formula	symmetry	method	result
triclinic Ag6GaMg	P-1	DFT-r2SCAN	interband ε2 (3 eV) 4.1; interband ε2 (5 eV) 3.6
WMoCr2	P4/mmm	DFT-r2SCAN	bulk modulus 263 GPa
monoclinic BaLi3P2	C2/m	DFT-r2SCAN	mean Bader basin volume (Li) 3.8 Å³; mean Bader basin volume (Ba) 27.9 Å³; mean Bader basin volume (P) 39.5 Å³
calcium ferrite (CaFe2O4)	-	r2SCAN+U	mean electron mass 2.60 electron masses
tetragonal AlHfNi6	P4/mmm	DFT-r2SCAN	plasma frequency 2.83 eV; rms Fermi velocity 2.63 ×10⁵ m/s; resistivity times mean free path 21.3 ×10⁻¹⁶ Ω m²; lowest plasma frequency 2.50 eV; highest plasma frequency 2.98 eV; resistivity times mean free path along best axis 19.8 ×10⁻¹⁶ Ω m²
orthorhombic GaZr	Cmcm	DFT-r2SCAN	electrons per atom (filled shells, Zr 4d) 3.0; band centre from the Fermi level (filled shells, Zr 4d) -1.51 eV; electrons per atom (filled shells, Ga 4s) 1.0; band centre from the Fermi level (filled shells, Ga 4s) -6.58 eV; electrons per atom (filled shells, Ga 4p) 2.4; band centre from the Fermi level (filled shells, Ga 4p) -2.34 eV
monoclinic GePt5	C2/m	DFT-r2SCAN	elastic constant (C46) -19.0 GPa
orthorhombic Ga5Rh6Zr	Cmmm	DFT-r2SCAN	elastic constant (C44) 86.6 GPa; elastic constant (C55) 81.7 GPa; elastic constant (C66) 109 GPa
TaNi4Cu	F-43m	DFT-r2SCAN	absorption of a small sphere in water (400 to 700 nm) 13 μm²/μm³; absorption of a small sphere in water (700 to 1350 nm) 3.3 μm²/μm³
HfZrZn17	R3m	DFT-r2SCAN	shear modulus 69.2 GPa; Young's modulus 172 GPa; Poisson ratio 0.24; density 8.25 g/cm³; hydrostatic bulk modulus 112 GPa; universal anisotropy index 0.02
orthorhombic CoNiRuW	Pmmm	DFT-r2SCAN	field gradient Vzz (Ni) 1.33 ×10²¹ V/m²; field gradient's asymmetry (Ni) 0.37; quadrupole coupling size (Ni) 5.20 MHz; highest NQR line (Ni) 2.66 MHz; field gradient Vzz (Ru) -2.11 ×10²¹ V/m²; field gradient's asymmetry (Ru) 0.59
tetragonal Ag5Zn4	I4/mmm	DFT-r2SCAN	energy of formation 0.0 eV per atom